Calculated properties

AM05 predicts that TiTa5Ni2 (space group P-4m2) has a N(E) within ~0.4 eV of E_F of 0.798 states/eV per atom.

rev-vdW-DF2 gives a neutral Sc interstitial in Sc8Ta (space group I4/mmm) (27-atom cell) a N(E) within ~0.4 eV of E_F of 1.457 states/eV per atom.

HSE predicts that the point defect Sn_Ga (site 2 of 2) in D022 Ga3Hf (space group I4/mmm) (site fraction 1/27) has a N(E) within ~0.4 eV of E_F of 0.213 states/eV per atom.

r²SCAN+SOC gives the point defect Sb_Sn (7-fold site) in rhombohedral NiPd2Sn4 (space group R-3m) (site fraction 1/16) a N(E) within ~0.4 eV of E_F of 0.374 states/eV per atom.

r²SCAN gives the neutral point defect V_C (site 3 of 3) in monoclinic C8Hf7Ti (space group C2/m) (supercell size: 32 atoms) a N(E) within ~0.4 eV of E_F of 0.154 states/eV per atom.

HSE gives the neutral point defect V_Cu in tetragonal CuNiPd (space group I4mm) (supercell size: 27 atoms) a N(E) within ~0.4 eV of E_F of 0.279 states/eV per atom, a spin polarisation of the electronic states near the Fermi level of -15.34 % and a maximum atom-resolved spin moment of 0.970 Bohr magnetons.

r²SCAN gives a neutral Ti-on-Al antisite in TiCu2Al (space group P2/m) (36-atom cell) a N(E) within ~0.4 eV of E_F of 0.782 states/eV per atom.

vdW-DF2 gives Ga substituting for Au in Fe2RhAu (space group P4/mmm) (1 in 8) a N(E) within ~0.4 eV of E_F of 0.899 states/eV per atom, a spin polarisation of the electronic states near the Fermi level of -34.01 %, a net magnetic moment of the simulation cell (spin only) of 50.19 Bohr magnetons and a maximum atom-resolved spin moment of 2.775 Bohr magnetons.

r²SCAN+rVV10 predicts that MnP-type nickel monogermanide (010) (d_slab = 5.1 Å) has a N(E) within ~0.4 eV of E_F of 0.521 states/eV per atom.

r²SCAN+SOC gives a neutral Nb-on-Ta antisite in TaNb3V2C3 (space group P3m1) (36-atom cell) a N(E) within ~0.4 eV of E_F of 0.459 states/eV per atom.

GGA-PBEsol gives a neutral Zn-on-Fe antisite (14-fold site) in Fe8Zn (space group I4/mmm) (27-atom cell) a N(E) within ~0.4 eV of E_F of 0.933 states/eV per atom, a spin polarisation of the electronic states near the Fermi level of 5.27 %, a net magnetic moment of the simulation cell (spin only) of 48.98 Bohr magnetons and a maximum atom-resolved spin moment of 2.209 Bohr magnetons.

HSE12s gives the neutral point defect Bi_Mg (site 5 of 5) in tetragonal BiIn3Mg12 (space group P4/mmm) (supercell size: 32 atoms) (remark: doubtful) a N(E) within ~0.4 eV of E_F of 0.338 states/eV per atom.